BEEF-vdW on rev-vdW-DF2 geometries predicts that an ordered monolayer of the carboxylic acid C5H10O2 (R-COOH → RCOO* + ½ H2, R = butyl) on unmodified tantalum (110) (remark: not checked against measurements; a small difference, which magnifies errors; at one density or more, a carboxylate has bent over, and binds through its carbon too) has a reaction energy ΔE_r per molecule inserted into the monolayer (from 3.72 to 4.35 molecules/nm², negative if downhill) of -1.9 eV and a reaction energy ΔE_r per molecule inserted into the monolayer (from 4.35 to 5.21 molecules/nm², negative if downhill) of -2.2 eV. r²SCAN+rVV10 on rev-vdW-DF2 geometries gives an ordered monolayer of the phosphonic acid C12H24F3O3P (R-PO(OH)2 → RPO3H* + H*, R = 12,12,12-trifluorododecyl, H* on a surface anion) on uncoated rutile-phase TiO2(110) (remark: not checked against measurements; sensitive to the slab's thickness; a small difference, which magnifies errors; at one density or more, protons moved, so the layer isn't quite the equation's product) a reaction energy ΔE_r per molecule inserted into the monolayer (from 2.61 to 3.49 molecules/nm², negative if downhill) of -2.8 eV. BEEF-vdW on rev-vdW-DF2 geometries gives an ordered monolayer of the carboxylic acid C5H10O2 (R-COOH → RCOO* + H*, R = butyl, H* on a surface anion) on bare AlN(10-10) (remark: not checked against measurements; a small difference, which magnifies errors) a reaction energy ΔE_r per molecule inserted into the monolayer (from 2.59 to 3.24 molecules/nm², negative if downhill) of -4.6 eV and a reaction energy ΔE_r per molecule inserted into the monolayer (from 3.24 to 4.32 molecules/nm², negative if downhill) of -2.6 eV. r²SCAN+rVV10 on rev-vdW-DF2 geometries gives an ordered monolayer of the aminosilane C15H36N2Si (O-H* + R-SiMe2(NMe2) → O-SiMe2R* + HNMe2, R = 11-aminoundecyl) on α-Al2O3(0001) hydroxylated to 15.3 bridge-bonded OH per nm² (remark: not checked against measurements; a small difference, which magnifies errors) a reaction energy ΔE_r per molecule inserted into the monolayer (from 2.04 to 2.56 molecules/nm², negative if downhill) of -0.6 eV and a reaction energy ΔE_r per molecule inserted into the monolayer (from 2.56 to 3.41 molecules/nm², negative if downhill) of 2.2 eV.